Computed values

With r2SCAN meta-GGA, we obtain for ScCa$_{2}$NaO$_{4}$ [Cmmm, No. 65] a density of 3.45 g/cm³, an energy above competing phases of 9 meV/atom and a cohesive energy of 5.74 eV/atom.

Calculations on MoSc$_{2}$GeC [Cmcm, No. 63] with r2SCAN meta-GGA yield a density of 5.70 g/cm³, a cohesive energy of 5.66 eV/atom and a states at Fermi level of 0.608 per eV per atom.

With r2SCAN+rVV10, we obtain for Ti$_{2}$Zr$_{2}$LaBa$_{3}$N$_{8}$ [Cm, No. 8] a density of 5.96 g/cm³, an energy above competing phases of 45 meV/atom, a cohesive energy of 6.05 eV/atom and a states at Fermi level of 0.28 per eV per atom.

Calculations on ZrNbV3Mo [R3m] with r2SCAN meta-GGA yield a density of 7.38 g/cm³, an energy above competing phases of 24 meV/atom, a cohesive energy of 5.33 eV/atom and a states at Fermi level of 1.40 per eV per atom.